DFT results

| crystal | space group | system | method | remark | result |
|---|---|---|---|---|---|
| Ca2Ge | Pnma | - | r2SCAN | - | E<sub>f</sub> -0.7 eV/atom |
| Sc<sub>4</sub>SbTe<sub>3</sub> | I4/mmm | - | r2SCAN+rVV10 | 89% if the elements aren't told apart | Wulff area fraction of the main facet family 60 % |
| (102)-oriented ZnMgSi<sub>2</sub>P<sub>4</sub> surface | I-4 | - | r2SCAN+rVV10 | - | E<sub>surf</sub> 1.1 J m-2 |
| MnNi4Zn3 | R-3m | (01-18) surface | PET-MAD, on structures that it relaxed and DFT didn't | on (01−18), next to Mn and Ni | H<sub>2</sub>S dissociation final-state energy E<sub>FS</sub> (adjacent fragments, ML potential energies and geometries) -2.36 eV |
| NiSO4 | Cmcm | (111) surface | r2SCAN+U+rVV10 | - | E<sub>surf</sub> 0.9 J m-2 |
| (102)-oriented Cu<sub>2</sub>AgGeTe<sub>4</sub> surface | I-42m | - | r2SCAN+rVV10 | - | workfunction 5.1 eV |
| Cu<sub>3</sub>Ni<sub>6</sub>Co<sub>2</sub> | R-3m | - | r2SCAN | - | B<sub>0</sub> 206 GPa |
| (110)-oriented InZn<sub>2</sub>Sr<sub>2</sub> surface | C2/c | - | r2SCAN | - | E<sub>surf</sub> 0.7 J m-2 |
| (010)-oriented Mn<sub>11</sub>Sb<sub>8</sub> surface | Pmn2<sub>1</sub> | - | RPBE | on the MnSb side of (010), next to Mn and Sb | final-state energy E<sub>FS</sub> for N<sub>2</sub> dissociation (adjacent fragments, RPBE) -0.80 eV |
| Ag2S3 | Fdd2 | (010) surface | r2SCAN+rVV10 | - | ionisation energy 5.3 eV |
| (10-2)-oriented Au<sub>2</sub>La<sub>6</sub>N surface | P2<sub>1</sub>/c | - | r2SCAN | - | workfunction 2.8 eV |
| scandium monofluoride (ScF) | R-3m | - | r2SCAN | - | E<sub>f</sub> -2.0 eV/atom |